Simulation summary

| Crystal | Case | Theory | Remark | Result |
|---|---|---|---|---|
| interstitial C at the asymmetric 53° grain boundary (12 -10 -2 3)/(-4 -6 10 13) in hcp Ru | site ranked 2 of 123 from the most stable by a learned potential, 0.77 solute atoms per nm² | LAK + Landauer transport | the same calculation in r2SCAN missed its lab check on pure metals' clean boundaries | solute contribution to the specific grain boundary resistance -0.010 fΩ m²; resistance-area product 0.785 fΩ m²; mean electron reflection probability for incidence from the (12 -10 -2 3) grain 51.9 %; mean electron reflection probability for incidence from the (-4 -6 10 13) grain 59.1 %; Landauer conductance per unit area 0.7067 ×10¹⁵ S/m² |
| Ag-doped Σ5 (310)[001] symmetric tilt grain boundary in fcc Cu | substitutional at Cu site, 2.47 solute atoms/nm² | PBEsol + Landauer transport | the same calculation in r2SCAN missed its lab check on pure metals' clean boundaries | solute contribution to the specific grain boundary resistance 0.015 fΩ m²; resistance-area product 0.167 fΩ m²; mean electron reflection probability 16.1 %; Landauer conductance per unit area 0.9630 ×10¹⁵ S/m² |
| Σ19 (116)[1-10] symmetric tilt bicrystal of bcc Mo with F at the grain boundary | at interstitial sites, 3.27 atoms nm⁻² of solute | r2SCAN + Landauer transport | this method missed its lab check on pure metals' clean boundaries; the solute changed the boundary's structure; may not be converged | solute contribution to the specific grain boundary resistance 0.077 fΩ m²; resistance-area product 0.928 fΩ m²; mean electron reflection probability 53.5 %; Landauer conductance per unit area 0.5767 ×10¹⁵ S/m² |
| interstitial O impurity at an asymmetric Σ27 grain boundary in fcc Rh, (1 -4 1)/(-11 -4 5), misorientation 35.4° | site ranked 46 of 146 by stability with a machine-learned interatomic potential (1 = most stable), 1.09 solute atoms/nm² | LAK + Landauer transport | the same calculation in r2SCAN missed its lab check on pure metals' clean boundaries | solute contribution to the specific grain boundary resistance 0.026 fΩ m²; resistance-area product 0.458 fΩ m²; ⟨R⟩ for electrons impinging from the (1 -4 1) grain 52.4 %; ⟨R⟩ for electrons impinging from the (-11 -4 5) grain 51.9 %; Landauer conductance per unit area 1.138 ×10¹⁵ S/m² |